First-principles data

Formula  Space group  Functional  Remark  Energy of mixing ΔE_mix (reference states: C7NH3S and C7NH3Se, both in space group P1) [meV/atom]
C14N2H6SeS  P1  r²SCAN+rVV10  doubtful: it includes the strain energy of another functional's geometry  0.548